Calculated properties

Task: estimate the DFT (r2SCAN) result for Hf₂Ti₄BiSb in P1̄.
Answer: Bi–neighbour distance averaged over the 9 closest atoms 2.937 angstrom